Calculated properties

compound; case; functional; remark; quadrupole coupling C_Q of ⁷¹Ga [MHz]
non-crystalline InGaZnO4; "Ga atom (bonded to 4 O; 3.45 Å from the defect) at an O vacancy (charge +2; the missing O was bonded to 3 In and 1 Ga; nearest metals Ga at 2.2 Å, In at 2.2 Å, In at 2.3 Å, In at 2.6 Å and Ga at 3.4 Å)"; HSE06 on r2SCAN geometries; "such values missed their lab check; a learned potential made the glass"; 15.4